crystal; space group; system; method; remark; result; lab value
ordered GeS0.5Se1.5; Cm; (001) plane strained biaxially by -1.2%; r²SCAN+D3(BJ); without LO-TO splitting; highest zone-center phonon 415 cm-1; -
SrRu2SiP; I4mm; -; LAK; -; computed band gap 0.00 eV; -
Y3CuPbS7; P6_3; -; PET-MAD-S 1.6 (machine-learned potential); -; "shear modulus (Hill average) 25.81 GPa; Young's modulus (Hill average) 68.04 GPa; elastic constant C11 104.4 GPa; elastic constant C12 51.56 GPa; elastic constant C13 44.55 GPa; elastic constant C33 78.50 GPa"; -
FrRbLuInI6; F-43m; -; LDA; doubtful: it includes the strain energy of another functional's geometry; energy of mixing from Fr2LuInI6 and Rb2LuInI6 in the Fm-3m structure -0.024 meV/atom; -
Pd4Au; C2/m; -; EAM (force field); -; volume 15.2 Å³/atom; -
Ge2Bi2S5; P-3m1; -; rVV10; -; computed band gap 0.64 eV; -
PtAlF6; C2/m; with the lattice vectors of PtInF6; LDA; doubtful: the average over energy may be far from the value at the Fermi level itself, and can even change the other way; density of states within about 0.2 eV of the Fermi level 0.688 states/eV per atom; -
AlPt; Pmma; -; TM; -; density of states within about 0.4 eV of the Fermi level 0.317 states/eV per atom; -
Mg3AlGaSe6; R3m; +1.5% uniaxial strain along [1-100]; HISS+SOC; -; computed band gap 0.72 eV; -
Fe2GaB2; P2/m; -; PBEsol; doubtful: it relaxed to a cell whose proportions differ from the given one's by over 8%; "density of states within about 0.4 eV of the Fermi level 0.505 states/eV per atom; spin polarisation near the Fermi level -12.44 %; highest zone-centre vibration of the computed cell 910.5 cm⁻¹; largest spin moment on one atom 1.242 μB"; -
Sc2In2N; R-3m; -; rVV10; -; density of states within about 0.2 eV of the Fermi level 0.592 states/eV per atom; -
Fr3Cs2HBr4; C2/m; -; HSE06; -; computed band gap 3.68 eV; -
BeHgGeS4; I-4; -; HISS; -; electron effective mass 0.23 m_e; -
Ga2AlPAs2; P3m1; -; PBEsol; -; volume 21.9 Å³/atom; -
cubic BN; -; (111) plane strained biaxially by -0.5%; r²SCAN; -; "lowest optical phonon at the zone centre (negative if imaginary) 1042 cm⁻¹; mean lattice thermal conductivity at 300 K 867.0 W/(m K); lattice thermal conductivity across the c axis at 300 K 865.6 W/(m K); lattice thermal conductivity along the c axis at 300 K 870.0 W/(m K); mean lattice thermal conductivity at 300 K with a single isotope of each element 1924 W/(m K)"; "unstrained BN (cubic, F-43m): thermal conductivity = 748 W/(m K) (300 K), thermal conductivity = 6 W/(cm K), or 600 W/(m K) (300 K); unstrained BN (zinc blende, F-43m): thermal conductivity = 7.4 W/(cm K) (300 K, highest experimentally achieved)"
Ta3Mo5; Cmmm; -; GAM; -; computed band gap 0.00 eV; -
Na2ZnSiS2Se2; Fmm2; -; r²SCAN-L; doubtful; hole mass (harmonic mean over directions) 0.967 m_e; -
GaBr2I; P63/mmc; -; MACE-MPA-0 (machine-learned potential); doubtful: it relaxed to a cell whose proportions differ from the given one's by over 8%; volume 48.3 Å³/atom; -
PdB; I4_1/amd; -; HSE06; -; density of states within about 0.2 eV of the Fermi level 0.116 states/eV per atom; -
Mg2AuRh; P4/mmm; -; optB88-vdW; -; density of states within about 0.2 eV of the Fermi level 0.289 states/eV per atom; -
Cs3RbPd2Te4; C2; at 2 GPa; r²SCAN; -; volume 35.4 Å³/atom; -
InGeP; Cm; -; HSE06; -; "density of states within about 0.2 eV of the Fermi level 0.352 states/eV per atom; mean Fermi velocity 12.12 10⁵ m/s"; -
MoFe3Si2; P4/mmm; -; LDA; -; formation energy -0.53 eV/atom; -
AuI; P-3m1; -; HSE06+D3; without LO-TO splitting; highest zone-center phonon 125 cm-1; -
Ba4TeSeH4; Cmmm; -; r²SCAN; -; mean distance from Se to its 20 nearest neighbours 3.936 Å; -
Sr2Zn2GeSn; P-6m2; -; r²SCAN; -; volume 26.4 Å³/atom; -
Ru2Pt; I4/mmm; -; HSE06; -; formation energy -0.02 eV/atom; -
MgLa2SiO6; I4/m; +2.4% biaxial strain in the (001) plane; DD-r²SCANH+SOC; -; computed band gap 6.03 eV; -
NaBSiS4; I-4; -; PBEsol; -; "long-wavelength refractive index (mean over directions) 2.256; birefringence (extraordinary less ordinary index) -0.023"; -
ordered Hg0.4Zn0.6S; R3m; [11-20] axis strained by +2%, remaining dimensions unchanged; r²SCAN; -; computed smallest direct gap 0.901 eV; -
Ba2MgPd; R3m; -; r²SCAN; -; resistivity at 300 K 50.6 μΩ cm; -
ordered In0.25Ga0.5Al0.25As; Pmm2; -; SOGGA; -; volume 23.8 Å³/atom; -